MS1 run on MoAl (Cmmm) finished: ΔHf = -0.14 eV per atom
SevenNet-l3i5 (machine-learned potential) run on Fe2Ni3Pd (P4/mmm) finished: ΔHf = -0.09 eV per atom